First-principles data

PBEsol gives V<sub>2</sub>CoNi<sub>2</sub>Si<sub>4</sub> [P3m1] a second-order elastic constant C<sub>13</sub> of 133.5 GPa, a second-order elastic constant C<sub>33</sub> of 267.1 GPa, a second-order elastic constant C<sub>44</sub> of 88.61 GPa, a largest local magnetic moment (spin contribution) of 0.529 μB, a Poisson's ratio (Voigt–Reuss–Hill average) of 0.333 and a v<sub>L</sub> (polycrystal) of 7.007 km s⁻¹.